DFT results

AlBe2CuTe4 (I-4, no. 82), (103) face by r²SCAN -> surface energy γ 0.51 J/m2